Computed values

rVV10 predicts that a two-dimensional crystal of SrCdAsI (space group R-3m) (2 layers) has an electron affinity of 5.06 eV.
HISS gives a hafnium substitutional on tantalum (site 3 of 4) in Ta4V2C3 (space group P3m1) (1 in 16) an average DOS within approximately ±0.4 eV of the Fermi level of 0.242 states/eV per atom.
DFT-r2SCAN gives AgAu5Cu (space group Imm2) a volume per atom of 16.7 A^3/atom.
DFT-PBEsol gives the (111) surface plane of Y6In2N (space group Fm-3m) (11.1 Å film) a WF of 3.61 eV.
DFT-r2SCAN gives the (10-10) surface of LaScNiP2 (space group P63mc) (10.4 Å film) a WF of 3.13 eV.
r2SCAN+rVV10 gives a chlorine substitutional on oxygen (site 2 of 3) in ordered Ba0.5Ca0.5HfO3 (space group Imm2) (1 in 18) an energy of substitution of 5.07 eV.
DFT-HSE06 predicts that Zn2ZrGe2 (space group Cmcm) has a calculated bandgap energy of 0.00 eV.
DFT-HSE06 gives a nitrogen substitutional on oxygen (site 2 of 4) in MgZrTa2O8 (space group P2) (1 in 16) a unit-cell edge length a of 4.802 angstrom, a lattice parameter b of 5.724 angstrom, a unit-cell edge length c of 5.116 angstrom, an average distance from the dopant site to its 3 nearest neighbors of 2.112 angstrom and a volume change per atom of 0.993 %.
DFT-r2SCAN predicts that Fe substituting for Pt in A15 V3Pt (space group Pm-3n) (1 in 8) has an average DOS within approximately ±0.4 eV of the Fermi level of 1.096 states/eV per atom.
DFT (LDA) predicts that Pb4O2SBr2 (space group C2/m) has a reciprocal of the direction-averaged inverse hole effective mass of 1.388 m_0.
DFT (LDA) predicts that the (010) surface plane of TaW2Mo (space group Immm) (6.7 Å film) (remark: doubtful: it includes the strain energy of another functional's geometry) has a surface formation energy of 3.75 J m-2.
DFT-HSE06 gives Hf4NbMoC5N (space group P1) a calculated bandgap energy of 0.00 eV.